Simulation summary

Compound	Symmetry	Case	Method	Remark	Result
ordered Hf$_{0.5}$Zr$_{0.5}$O$_{2}$	Pc	aluminum at the zirconium position, polar orthorhombic phase, Hf and Zr in alternate (001) planes, charge 0, spin 1/2, about C1 symmetry, nucleus: Al with 6 O at 1.92 to 2.00 Å, part of the defect, 1.97 Å from the atom with the most spin	r2SCAN on HSE06 geometries	a lower, rearranged state exists	e²qQ/h of ²⁷Al 2.94 MHz; integrated spin magnetization in the atom's Voronoi volume -0.009 electrons
alpha-quartz SiO$_{2}$	P3$_{2}$21	aluminum at the silicon position neighboring aluminum at the silicon position, charge -1, spin 1/2, about C1 symmetry, nucleus: Al with 4 O at 1.70 to 1.81 Å, part of the defect, 1.81 Å from the atom with the most spin	HSE06	-	e²qQ/h of ²⁷Al 9.74 MHz; quadrupole asymmetry parameter 0.09; integrated spin magnetization in the atom's Voronoi volume -0.005 electrons; atomic s spin population ρ$_{s}$ (PAW sphere) -0.003 electrons; p contribution to the site's PAW-sphere spin magnetisation -0.006 electrons
α-Al$_{2}$O$_{3}$	-	fluorine at the oxygen position neighboring hydrogen in an interstitial position, charge -1, spin 1/2, about C1 symmetry, nucleus: Al with 5 O at 1.85 to 2.13 Å, with the most spin	PBEsol on HSE06 geometries	this charge is never the stable one	e²qQ/h of ²⁷Al -8.56 MHz; integrated spin magnetization in the atom's Voronoi volume 0.247 electrons
wurtzite AlN	P63mc	interstitial N, charge +1, spin 1, about Cs symmetry, nucleus: Al with 4 N at 1.84 to 1.90 Å, 1.9 Å from the atom with the most spin	PBEsol on HSE06 geometries	-	e²qQ/h of ²⁷Al 12.3 MHz; integrated spin magnetization in the atom's Voronoi volume 0.033 electrons
4H-SiC	-	aluminum at the silicon position, 4H polytype, charge 0, spin 1/2, on the hexagonal site of Si, about C1 symmetry, nucleus: Al with 4 C at 1.97 to 2.01 Å, part of the defect, 2.01 Å from the atom with the most spin	HSE06	the cell is far too small for this state; sensitive to the k-mesh	e²qQ/h of ²⁷Al 4.19 MHz; quadrupole asymmetry parameter 0.45; integrated spin magnetization in the atom's Voronoi volume 0.014 electrons; atomic s spin population ρ$_{s}$ (PAW sphere) -0.002 electrons; p contribution to the site's PAW-sphere spin magnetisation 0.009 electrons; integrated d spin density inside the atomic PAW sphere 0.006 electrons
anatase TiO$_{2}$	-	aluminum at the titanium position, charge 0, spin 1/2, about Cs symmetry, nucleus: Al with 6 O at 1.85 to 1.94 Å, part of the defect, 1.94 Å from the atom with the most spin	DD-PBE0 on HSE06 geometries	a lower, rearranged state exists	e²qQ/h of ²⁷Al 1.19 MHz; integrated spin magnetization in the atom's Voronoi volume -0.006 electrons
monoclinic HfO$_{2}$	P2$_{1}$/c	aluminum at the hafnium position neighboring hydrogen in an interstitial position, charge +1, spin 1/2, about C1 symmetry, nucleus: Al with 6 O at 1.87 to 2.18 Å, part of the defect, 2.93 Å from the atom with the most spin	DD-PBE0 on HSE06 geometries	a lower, rearranged state exists	e²qQ/h of ²⁷Al 6.94 MHz; integrated spin magnetization in the atom's Voronoi volume -0.003 electrons